Calculated properties

[r²SCAN+U] BaSr5Fe2Ga2O12 [Amm2]: density = 5.44 g/cm³, energy above competing phases = 41 meV/atom
[r²SCANh] Ba4Mn3CrS8O32 [C2]: band gap by r2SCANh = 2.94 eV